Calculations on Pd8Ge3 (P-3, No. 147) with r2SCAN yield a volume of 15 Å³ per atom.
Calculations on yttrium monoaluminate perovskite with HSE06 yield a least vertical distance from the electrons' band to the next, near its edge, in HSE06, up to 5 eV of 0.14 eV.
With BEEF-vdW, on RPBE's structures, we obtain for a (031) slab of Sc3Se (Pnma, No. 62) (slab: large) an adsorption energy of O by BEEF-vdW of -4.05 eV.
Calculations on CoYGe (Pnma, No. 62) with r2SCAN yield a volume of 18 Å³ per atom.
With r²SCAN, against HSE06's band edges, we obtain for the Li_i defect in orthorhombic lanthanum gallium oxide (Pnma, No. 62) a defect's donor level, below the conduction-band bottom of 0.17 eV and a defect's deepest level, from the nearer band edge of 0.17 eV.
With HSE06, we obtain for W3Sn4NiCu24S32 (I-42m, No. 121) a theoretical band gap of 0.0 eV.
With RPBE, we obtain for a (001) slab of Mo3Si4 (I4/mmm, No. 139) (slab: large) an adsorption energy of O by RPBE of -0.23 eV.
With r2SCAN, we obtain for Ga3Ni12Hf (P4/mmm, No. 123) a bulk modulus of 202 GPa.